At the r²SCAN+rVV10 level, the reaction GeH4(g) → GeH3* + H* (dissociative adsorption) at the two atoms of the upper terrace's last dimer (bare Si and bare Si) on stepped silicon (001)-(2×1) surface, rebonded SB edge structure, all other surface sites capped by H (4.73 nm² slab cell) shows a length of the new Ge-Si bond in the product of 2.38 Å and a length of the new H-Si bond in the product of 1.49 Å.